Computed values

Si-I, Bi-Te pair (BiSi–TeSi), charge 0, spin 1/2, about C3v symmetry, nucleus: Si with 4 Si at 2.36 Å, 4.48 Å from the atom with the most spin, mean of 3 alike, the higher in isotropic coupling's size of 2 such
functional: r2SCAN on HSE06 geometries
remark: probably depends on the cell's size; the isotropic part lacks core polarization
isotropic hyperfine constant a(²⁹Si): -20.9 MHz
axial component b of the ²⁹Si hyperfine tensor (A∥ = a + 2b): 0.17 MHz

4H-CSi (space group P6<sub>3</sub>mc, #186), B-Sc pair (BC–ScSi), 4H polytype, charge -1, spin 1/2, on the hexagonal site of C and the quasi-cubic site of Si, about Cs symmetry, nucleus: Si with 4 C at 1.86 to 1.89 Å, 4.52 Å from the atom with the most spin, mean of 2 alike
functional: PBEsol on HSE06 geometries
remark: the isotropic part lacks core polarization
isotropic hyperfine constant a(²⁹Si): -15.5 MHz
axial component b of the ²⁹Si hyperfine tensor (A∥ = a + 2b): -2.35 MHz